First-principles data

According to DFT (r2SCAN), TiW2 (P-3m1) has a mean Bader basin volume (Ti) of 9.9 Å³ and a mean Bader basin volume (W) of 18.9 Å³.
According to r²SCAN+rVV10, RbS4TlW (P21/m) has a mean electron effective mass of 1.20 m_e.
According to r²SCAN+rVV10, BiSbY2 (I41/amd) has a shear modulus of 39.0 GPa, a Young's modulus of 96.9 GPa, a Poisson ratio of 0.24, a density of 6.96 g/cm³, a hydrostatic bulk modulus of 63.0 GPa and a universal anisotropy index of 1.1.
At the DFT (r2SCAN) level, B2FeW (Amm2) shows a magnetisation of 0.70 T and a spin polarisation at Fermi level of -16 %.
At the DFT (r2SCAN) level, Ga3N3Nb2Sc4 (C2/c) shows a volume of 15.1 Å³/atom.
At the r²SCAN+rVV10 level, I3IrTe6 (R-3c) shows a mean electron effective mass of 0.29 m_e.
According to DFT (r2SCAN), the 193Ir Mössbauer spectrum of LaZrIr (P4/nmm) has an isomer shift against Ir metal (Ir) of 2.55 mm/s.
According to DFT (r2SCAN), Zr3SnS (Pnma) has a computed band gap with spin-orbit coupling of 0.00 eV.
According to DFT (r2SCAN), YbCuGa3 (C2/m) has an elastic constant (C11) of 133 GPa, an elastic constant (C12) of 63.5 GPa, an elastic constant (C13) of 59.0 GPa, an elastic constant (C22) of 135 GPa, an elastic constant (C23) of 35.8 GPa and an elastic constant (C33) of 144 GPa.
At the r²SCAN shifted to the HSE06 gap level, CuGd4LiO8 (Cmmm) shows a computed onset above band gap of 0.77 eV, an onset of direct absorption at 10 per μm of 3.00 eV, a direct absorption at 589 nm of 0.00 per μm and an efficiency of an ideal solar cell 0.5 μm thick by direct absorption of 7.7 %.
According to r²SCAN+rVV10 shifted to the HSE06 gap, Cl8H2PbSn (C2/m) has a refractive index at long wavelengths of 1.85, an electronic permittivity of 3.41, a refractive index at 589 nm of 1.89, a birefringence at long wavelengths of 0.137, a birefringence at 589 nm of 0.148 and a Abbe number of 27.
According to hybrid DFT (HSE06), O6PbSr4 (R-3c) has a computed least direct gap of 3.68 eV, a computed band gap with spin-orbit coupling of 3.45 eV and a computed least direct gap with spin-orbit coupling of 3.67 eV.
According to DFT (r2SCAN), In4Lu5Pd2 (Pbam) has a mean Bader charge (Lu) of 1.47 e, a mean Bader charge (Pd) of -1.65 e and a mean Bader charge (In) of -1.01 e.
According to r²SCAN+U, Na2Ce2TiSiO6(CO3)2 (P-1) has a distance to the next valence band of its spin of 0.00 eV and a distance to the valence top of the other spin of 2.43 eV.
At the r²SCAN+U level, Ba3O5V (I4/mcm) shows a distance to the next valence band of its spin of 1.43 eV.
At the DFT (r2SCAN) level, LaNi2Sb2 (P4/nmm) shows a unscreened plasma energy of free electrons of 3.71 eV, a least unscreened plasma energy over polarisations of 3.14 eV, a lowest plasmon of 14.87 eV, a sunlight absorbed by an opaque piece of 47 %, a daylight through a 10 nm film of 30 % and a width of hyperbolic range of 0.00 eV.
At the DFT (r2SCAN) level, Sc3O3(AsO4) (R3m) shows an electrons per atom (filled shells, O 2p) of 5.0 and a band centre from the valence band top (filled shells, O 2p) of -1.82 eV.
At the hybrid DFT (HSE06) level, Bi2Cs6Pd (R-3m) shows a computed band gap of 0.11 eV.
At the DFT (r2SCAN) level, TaWAl2 (Pm) shows a states at the Fermi level of 0.36 per eV per atom.
According to DFT (r2SCAN), C15 LuFe2 (Fd-3m) has a formation energy of -0.06 eV/atom.
At the r²SCAN shifted to the HSE06 gap level, AsNa3S3 (P213) shows a refractive index at long wavelengths of 2.13, an electronic permittivity of 4.54, a refractive index at 589 nm of 2.24, a Abbe number of 13, an onset of direct absorption at 1 per μm of 3.52 eV and a computed onset above band gap of 0.09 eV.
At the r²SCAN+rVV10 level, In3Te4Y (R-3m) shows a mean interband ε2 from 800 to 2500 nm of 13.
According to DFT (r2SCAN), PtSi3Sr2 (Fmmm) has a colour CIELAB (L*) of 66, a colour CIELAB (a*) of 1, a colour CIELAB (b*) of 0.00 and a colour CIELAB (C*) of 1.
At the DFT (r2SCAN) level, Ag5Bi (Cmmm) shows an absorption of a small sphere in water (400 to 700 nm) of 19 μm²/μm³ and an absorption of a small sphere in water (700 to 1350 nm) of 3.5 μm²/μm³.
At the r²SCAN+rVV10 level, CuKPaSe4 (P21/m) shows a states at the Fermi level per eV per atom of its element (Cu 3d) of 0.070, a states at the Fermi level per eV per atom of its element (Pa 6d) of 0.030, a states at the Fermi level per eV per atom of its element (Pa 5f) of 0.38 and a states at the Fermi level per eV per atom of its element (Se 4p) of 0.088.
At the r²SCAN+U level, CaLaFeTaO6 (Pc) shows a gap slope with pressure of -27.0 meV/GPa, a computed gap slope with log volume of 4.20 eV, a computed least direct gap slope with log volume of 3.59 eV, a log moment slope with log volume of 0.01 and a hydrostatic bulk modulus of 156 GPa.
According to hybrid DFT (HSE06), Cl5InKPu (P-1) has a computed least direct gap of 3.29 eV.
At the r²SCAN+rVV10 level, Ag3Cl8Pd (R-3m) shows a mean Bader charge (Ag) of 0.71 e, a mean Bader charge (Pd) of 1.05 e and a mean Bader charge (Cl) of -0.40 e.
At the DFT (r2SCAN) level, V4WFe (P4/mmm) shows a mean spins with what they induce (Fe) of 1.95 μB.
According to DFT (r2SCAN), Ga2Mg3 (Immm) has a colour CIELAB (L*) of 90, a colour CIELAB (a*) of -4, a colour CIELAB (b*) of -3 and a colour CIELAB (C*) of 5.
At the r²SCAN+U level, CoRh2TeO8 (Cmmm) shows a sizes of spin moments (with spin-orbit coupling, Co) of 2.78 μB and a sizes of spin moments (with spin-orbit coupling, Rh) of 0.36 μB.
According to r²SCAN+U shifted to the HSE06 gap, Cl8Li2SrU (Cmmm) has an onset of direct absorption at 1 per μm of 4.39 eV, a computed onset above band gap of 1.10 eV, an onset of direct absorption at 10 per μm of 4.94 eV, a direct absorption at 589 nm of 0.00 per μm and an efficiency of an ideal solar cell 0.5 μm thick by direct absorption of 0.2 %.